First-principles data

1. hexagonal SrAgSi (P63/mmc, No. 194), Ba_{Sr} center, 1 of 8 replaced: r²SCAN a-axis length 4.349 Å, cell parameter along the c axis 9.384 Å, mean distance between the dopant and its 12 nearest neighbours 3.476 Å, relative change in volume per atom 1.389 %
2. rhombohedral Tl2InBiBr6 (R3, No. 146), neutral Br_{i} center, pure-element reservoirs, 30-atom supercell: WC (remark: doubtful: it includes the strain energy of another functional's geometry) formation energy -0.58 eV
3. orthorhombic InAlPAs (I212121, No. 24), neutral V_{P} center, 32-atom supercell: vdW-DF2 (remark: doubtful) computed largest eigenvalue gap in the neighborhood of the Fermi level 0.599 eV
4. BaScSn (P4/nmm), (100) surface, 12.4 Å film: GGA-PBEsol mean density of states in a window of roughly ±0.2 eV centred on E_F 1.374 states/eV per atom
5. BaNiF6 (R-3m), (11-20) surface, 3.7 Å film: SG4 (remark: doubtful: it includes the strain energy of another functional's geometry) surface energy γ 0.21 J/m^2
6. TiTaAl, thin (10-10)-oriented layer, approx. thickness 8 Å, Ga instead of the outermost Al: mBEEF workfunction 4.07 eV
7. trigonal Sn5S4Se6 (P3m1, No. 156), In_{Sn} center (site 4 of 5), 1 of 15 replaced: PET-OMat-S+D3(BJ) (machine-learned potential) ΔE_sub 0.40 eV
8. hexagonal Hf4ZnN2S (P-6m2, No. 187), neutral V_{N} center, pure-element reservoirs, 32-atom supercell: r²SCAN+D3(BJ)-ATM formation energy 4.25 eV
9. (11-20)-oriented rhombohedral RbScS2 surface (R-3m, No. 166), d_slab = 11.4 Å: HSE06 computed minimum direct band gap 2.958 eV
10. rhombohedral Y5N (R-3m, No. 166), P_{N} center, 1 of 4 replaced: r²SCAN mean density of states in a window of roughly ±0.4 eV centred on E_F 1.135 states/eV per atom
11. H2CuSe2O6 (P21/c): r²SCAN (remark: not the ground state) maximum atom-resolved spin moment 0.701 Bohr magnetons
12. (100)-oriented tetragonal Cd4FeOSe4 surface (I-4, No. 82), d_slab = 9.1 Å: r²SCAN+rVV10 magnetization M 0.40 Bohr magnetons per atom
13. (11-20)-oriented rhombohedral SrSnS3 surface (R-3, No. 148), d_slab = 10.2 Å: r²SCAN mean nearest-neighbour distance 2.593 Å, extent of the slab's atomic coordinates along the surface normal 9.537 Å, separation of the closest pair of atoms 2.420 Å
14. orthorhombic LiSc2NbN4 (Fmm2, No. 42), neutral V_{Li} center, 32-atom supercell: r²SCAN mean outward relaxation of the nearest neighbours around the defect 0.049 Å, displacement d_max of the most displaced host atom 0.066 Å
15. (11-20)-oriented rhombohedral CaZn surface (R-3m, No. 166), d_slab = 10.9 Å: TM workfunction 3.27 eV
16. Ta10Nb3 (P-1), (010) surface, 16.2 Å film: HSE06 (remark: doubtful: it includes the strain energy of another functional's geometry) surface energy γ 2.88 J/m^2
17. tetragonal Pd4CuIn3 (P4/mmm, No. 123): r²SCAN a-axis length 3.229 Å, cell parameter along the c axis 12.59 Å
18. Li3AgO4 (Pmmm): GGA-PBEsol mean density of states in a window of roughly ±0.4 eV centred on E_F 0.216 states/eV per atom, frequency of the highest optical mode at Γ in the computed cell 827.6 cm⁻¹
19. tetragonal NbMo5Pt2 (P-4m2, No. 115), Zn_{Pt} center, 1 of 8 replaced: TM mean density of states in a window of roughly ±0.4 eV centred on E_F 0.986 states/eV per atom
20. cubic LiZrCoGe (F-43m, No. 216), neutral V_{Co} center, 32-atom supercell: r²SCAN mean outward relaxation of the nearest neighbours around the defect -0.061 Å, displacement d_max of the most displaced host atom 0.139 Å
21. Sc2Ag3Ga2 (Cmmm): GGA-PBEsol volume per atom 17.6 Å3/atom
22. MgHg2Zn2Te5 (R3m): GGA-PBEsol (remark: doubtful: the gap is so narrow that the bands may be inverted) hole eff. mass (directional harmonic avg.) 0.070 m_e
23. tetragonal Sc2MnGe2 (P4/mbm, No. 127): HSE06 (remark: not the ground state; doubtful: it includes the strain energy of another functional's geometry) enthalpy of formation -0.75 eV/atom
24. trigonal AlAsSiS (P3m1, No. 156), 2D form, thickness of 3 layers: HSEsol average electron effective mass 0.64 m_e